Calculated properties

monoclinic V7Mo2 (C2/m), (100) slab, thickness t = 17.9 Å | r2SCAN+D3(BJ)-ATM | calculated E_g 0.00 eV